| Compound | System | Theory | Remark | Mo-Mo bond length (min) [Å] | Maximum Mo–Mo bond length [Å] | Mo(surface)-Cl(adsorbate) bond distance [Å] |
|---|---|---|---|---|---|---|
| adsorbate-free Mo(110) | surface Mo atom (bonded to 10 Mo, and to Cl of the adsorbate; 0.1 Å above the adsorbate-free surface's top heavy atom; one of 2 alike) beside intact adsorbed Si(nPr)Cl3, areal coverage of 0.89 per square nanometer | r2SCAN+rVV10 | at best metastable, as a reacted form is lower | 2.70 | 3.16 | 2.73 |